Computed values

crystal; system; functional; remark; ⟨ΔE_B⟩ of Si 2p (initial state, zero at the mean line inside the Si) [eV]; lower end of the range of initial-state Si 2p binding energy shifts from the average line inside the Si [eV]; maximum initial-state Si 2p core-level shift relative to the mean line inside the Si [eV]
SiO2 on Si(110); model's 3 Si atoms bonded to three Si and one H in the Si in a stack; PBEsol on HSE06 geometries; "atoms' shifts narrowly missed their lab check; one small model of the interface; the frozen core made Si's shifts 12% too large in test molecules"; -0.46; -0.58; -0.31